First-principles data

Within rev-vdW-DF2, acetylacetone (enol) adsorbed on θ-TaN(0001), with a full layer of NH in the places of the next N (coverage 1.12 per nm², intact) (remark: not checked against measurements; an idealized termination) is found to have an Ead (negative values indicate attraction to the surface) of -0.53 eV.
An O atom (bonded to 1 In, 1 Ga and 1 Zn; 1.87 Å from the defect) at interstitial H (charge -1; as a hydroxyl; nearest metals Ga at 2.4 Å, In at 2.6 Å, Ga at 2.7 Å, Zn at 2.8 Å and In at 3.3 Å) in a-InGaZnO4 was studied in LAK on r2SCAN geometries (remark: such values missed their lab check; a learned potential made the glass; it may ionize in a larger cell; metals trap two of the electrons, and in HSE06 such forms are almost never as stable as charge +1), where its nuclear quadrupole coupling constant C_Q of ¹⁷O equals 3.63 MHz.
Within RPBE//r2SCAN+rVV10, Al(110) slab, initially bare, with Br surface coverage of 8.9 atoms per square nanometre (0.90 nm² cell) (remark: a rebuilt layer, which a real surface needn't reach; r2SCAN+rVV10 missed its lab check on level shifts) is found to have a WF of 5.34 eV and a work function change relative to the unmodified surface of 1.32 eV.
Within rev-vdW-DF2, BO adsorbed on Rh(111) is found to have a minimum bond length from adsorbed-species boron to surface rhodium of 2.17 angstrom and a d_B–O of the adsorbed species of 1.24 angstrom.
a vacancy of S in free-standing monolayer MoS2 (2H) under 2% biaxial compression was studied in HSE06 (remark: not checked against measurements), where its E_f (q = 0) vs. α-S equals 2.55 eV, its neutral-state formation energy at the Mo-rich chemical potential limit equals 1.11 eV and its neutral-state formation energy at the S-rich chemical potential limit equals 2.55 eV.
Within r²SCAN, an O vacancy in the near-interface region of amorphous Al2O3 on (001)-oriented bixbyite In2O3 (2.5 Å into the bixbyite In2O3 from interface 2, total charge +1, reaction: H in the O vacancy → the vacancy + H on a nearby anion) (remark: one path at one site in one model; not checked against measurements) is found to have a forward reaction barrier of 1.74 eV.
An O atom (bonded to 4 Ga at 1.93 to 2.33 Å) in amorphous InGaZnO_x (In/Ga/Zn molar ratio 1/2/1) (defect-free, quenched sample 1) was studied in LAK on r2SCAN geometries (remark: such values missed their lab check; a learned potential made the glass), where its nuclear quadrupole coupling constant C_Q of ¹⁷O equals 3.01 MHz.
C on Si's site near the interface of SiO2 on the polar faces of 4H-SiC (3.2 Å into the 4H-SiC from interface 1, the Si face, (0001), of 4H-SiC against SiO2, at a site bonded to 4 C) was studied in TASK (remark: one site in one model; the same calculation in HSE06 missed its lab check), where its Hubbard U of the defect level, U_eff, with q = 0 as the middle charge state equals 3.31 eV.
the gas-phase dissociation tBuNHNH2 → CH3C(CH2)(CH3)NHNH2 + H (parent molecule: tert-butylhydrazine) was studied in PBE0-D3(BJ)//ωB97X-D3(BJ) (remark: not checked against measurements), where its bond dissociation energy at 0 K equals 4.15 eV.
Within HSE06 on r2SCAN geometries, an O atom (bonded to 1 In and 2 Ga; 3.30 Å from the defect) at an O vacancy (charge +2; the missing O was bonded to 4 Ga; nearest metals Ga at 2.1 Å, Ga at 2.1 Å, Ga at 2.1 Å, Ga at 2.2 Å and Ga at 3.3 Å) in indium gallium oxide (amorphous, 1 In per 2 Ga) (remark: such values missed their lab check; a learned potential made the glass) is found to have a nuclear quadrupole coupling constant C_Q of ¹⁷O of 6.02 MHz.
the reaction Ru(EtCp)2* → Ru(cyclo[C(CHCH3)CHCHCHCH])(EtCp)* + H* on Ru(0001) precovered with 0.6 (EtCp) per nm² (1.59 nm² cell) was studied in harmonic transition-state theory on r2SCAN+rVV10//rev-vdW-DF2 (remark: the same calculation in rev-vdW-DF2 missed its lab check on clean surfaces' barriers; may be too fast, as any rise to the separated fragments isn't counted), where its log₁₀ of the forward rate constant kf (s⁻¹) at 200 °C equals 9.4, its log₁₀ of the forward rate constant kf (s⁻¹) at 300 °C equals 10.0 and its log₁₀ of the forward rate constant kf (s⁻¹) at 400 °C equals 10.5.
Nb on W's site beside a vacancy of Se in free-standing monolayer 2H-WSe2 was studied in HSE06, where its stable defect charge q (EF = midgap) equals -1 e, its largest stable q (signed) equals 0.00 e and its lowest thermodynamically stable charge state equals -1 e.